* Ba4SeSTe2 (space group Pmm2): hybrid DFT (HSE06) length of lattice vector a 4.758 angstrom, b-axis length 6.826 angstrom, lattice parameter c 9.624 angstrom, crystal density 4.864 g/cm³, mean distance to the closest neighbouring atom 3.303 angstrom, Ba–neighbour distance averaged over the 6 closest atoms 3.395 angstrom
* UCo2Pt2Sn (space group Imm2), 1 + 1 superlattice: DFT (LDA) total magnetic moment per atom 0.06 μB per atom